Simulation summary

CdZnSSe (P3m1, no. 156), -1% (0001) biaxial strain by DFT-PBE → ε_⊥ (normal to the (0001) plane) 0.701 %
Pb2GeS3 (P-3m1, no. 164), -2.4% (0001) biaxial strain by DFT-PBEsol → ε_⊥ (normal to the (0001) plane) 2.356 %
IrPtO4 (P-3m1, no. 164), +0.8% (0001) biaxial strain by PBE+D3(BJ) → ε_⊥ (normal to the (0001) plane) -0.889 %
Zr2Nb6C3N5 (P3m1, no. 156), -3% (0001) biaxial strain by DFT-PBE → ε_⊥ (normal to the (0001) plane) 1.705 %
NbAlN2 (P-3m1), +1.2% biaxial strain in the (0001) plane by DFT-PBE → ε_⊥ (normal to the (0001) plane) -0.363 %
ZnGaPS (R3m, no. 160), -1.5% (0001) biaxial strain by DFT-PBEsol → ε_⊥ (normal to the (0001) plane) 0.815 %
BaAlSiH (P3m1, no. 156), +0.5% (0001) biaxial strain by DFT-PBE → ε_⊥ (normal to the (0001) plane) -0.364 %
δ-molybdenum mononitride (P63mc, no. 186), +1% (0001) biaxial strain by DFT-PBEsol → ε_⊥ (normal to the (0001) plane) -0.601 %
PdRuSi (P-62m, no. 189), -1% (0001) biaxial strain by DFT-PBEsol → ε_⊥ (normal to the (0001) plane) 1.455 %
grattarolaite (Fe3PO7) (R3m), -0.75% biaxial strain in the (0001) plane by DFT-PBEsol (remark: not the ground state) → ε_⊥ (normal to the (0001) plane) 0.758 %
SnSi7C4Ge4 (P3m1, no. 156), -1.6% (0001) biaxial strain by DFT-PBEsol → ε_⊥ (normal to the (0001) plane) 1.062 %
Cu6ZnGe (P-6m2, no. 187), -0.8% (0001) biaxial strain by DFT-PBEsol → ε_⊥ (normal to the (0001) plane) 0.567 %
ScInGa2O6 (R3, no. 146), -0.75% (0001) biaxial strain by DFT (r2SCAN) → ε_⊥ (normal to the (0001) plane) 0.648 %
ScInN2 (R-3m), -2.4% biaxial strain in the (0001) plane by DFT-PBEsol → ε_⊥ (normal to the (0001) plane) 1.390 %
mu-Nb6Fe7 (R-3m), +1% biaxial strain in the (0001) plane by DFT-PBE → ε_⊥ (normal to the (0001) plane) -0.800 %
Ga3Al2Sb3Bi2 (R3m, no. 160), -2% (0001) biaxial strain by DFT-PBEsol → ε_⊥ (normal to the (0001) plane) 1.067 %
NbWS3Se (P3m1), +2.4% biaxial strain in the (0001) plane by PBE+D3(BJ) → ε_⊥ (normal to the (0001) plane) -0.732 %
hcp lanthanum metal (P63/mmc, no. 194), +2% (0001) biaxial strain by DFT (LDA) → ε_⊥ (normal to the (0001) plane) -1.882 %
Cd2TiSnO6 (R3, no. 146), +1.6% (0001) biaxial strain by DFT (r2SCAN) → ε_⊥ (normal to the (0001) plane) -1.649 %
Ga3PAsSb (P3m1), -1.5% biaxial strain in the (0001) plane by DFT-PBEsol → ε_⊥ (normal to the (0001) plane) 0.720 %
SnGe (R-3m), -1.5% biaxial strain in the (0001) plane by DFT-PBEsol → ε_⊥ (normal to the (0001) plane) 0.825 %
Sc2InAlO6 (R3, no. 146), -2% (0001) biaxial strain by DFT (r2SCAN) → ε_⊥ (normal to the (0001) plane) 1.765 %
Sc2GaAlO6 (P-6m2), -1.2% biaxial strain in the (0001) plane by DFT-PBEsol → ε_⊥ (normal to the (0001) plane) 1.157 %
BaB2ZrO6 (R-3), -2% biaxial strain in the (0001) plane by DFT-PBEsol → ε_⊥ (normal to the (0001) plane) 3.546 %